{"formula": "cubic CaF2 (calcium fluoride)", "sg": "Fm-3m", "case": "CaF2 prototype, tensile axis ∥ [100], all other σij = 0", "xc": "r2SCAN", "remark": "past the first instability in r2SCAN", "interatomic distance for the most elongated F–F neighbor pair under 57.5% tensile strain [Å]": 4.280, "interatomic distance for the most elongated F–F neighbor pair under 60% tensile strain [Å]": 4.348}